Calculated properties

According to rVV10, a neutral tellurium vacancy defect (VTe) (site 1 of 6) in trigonal Bi₂Sb₄Se₃Te₆ (P3m1) (supercell of 45 atoms) has a calculated gap between filled and empty levels of 0.090 eV.